Calculated properties

* zinc-blende ZnTe: DFT-PBEsol (remark: doubtful) mean electronic relative permittivity 9.154, long-wavelength refractive index (mean over directions) 3.026; vs experimental value: electronic permittivity 7.28 (300 K), refractive index 2.79 (at 1000 nm, 298 K)
* Al3InP2As2 (#160), at 1 gigapascals: DFT-PBEsol hole mass (harmonic mean over directions) 0.270 m_e
* AgLiS (#216): DFT (LDA) lowest optical phonon at the zone centre (negative if imaginary) 162.7 cm⁻¹
* cubic silver tantalate, +4.5% biaxial strain in (001), no Poisson relaxation: DFT-PBEsol mean distance to the nearest neighbour 2.191 Å, shortest distance from O to its first shell of neighbours 1.979 Å, longest distance from O to its first shell of neighbours 2.068 Å